First-principles data

Formula  Space group  Theory  Lowest optical phonon at the zone centre (negative if imaginary) [cm⁻¹]
HgMg2S3  P3m1  PET-OMat-S (machine-learned potential)  37.93
Mg2Ta3O8  C2/m  MACE-MPA-0 (machine-learned potential)  17.46